Computed values

Crystal	Space group	Case	Functional	Result
K2Mo3As3	P-6m2	-	r2SCAN+rVV10	V/N 24.4 A^3/atom
Sc5Pd3	P63/mcm	-	DFT (r2SCAN)	electric field gradient Vzz at Pd -2.35 ×10²¹ V/m²; Pd-site field-gradient asymmetry parameter 0.16; size of the Pd NMR quadrupolar coupling CQ 37.5 MHz; highest ν_NQR(Pd) 11.2 MHz
Cr3Mn5	#65	-	DFT (r2SCAN)	mean interband ε″ (800–2500 nm) 23
YMgAuGa	F-43m	-	DFT (r2SCAN)	density of states at the Fermi level 0.29 per eV per atom
MgCoMn3O8	#12	-	r2SCAN+U	local magnetic moment on Co -1.80 μB
Na3Ni5O10	#2	-	r2SCAN+U	maximum integrated spin magnetization within an atomic sphere 0.96 μB
MoAlP	I4mm	-	DFT (r2SCAN)	reflectance (λ = 450 nm) 55 %; reflectance (λ = 550 nm) 54 %; reflectance (λ = 633 nm) 51 %; reflectance (λ = 650 nm) 50 %
La8RuIn2	#12	99Ru Mössbauer spectrum	DFT (r2SCAN)	isomer shift at Ru nuclei with respect to a metallic Ru absorber 0.12 mm/s; Ru Mössbauer quadrupole coupling constant e²qQ 0.93 mm/s; electric field gradient Vzz at Ru 12.0 ×10²¹ V/m²; Ru-site field-gradient asymmetry parameter 0.71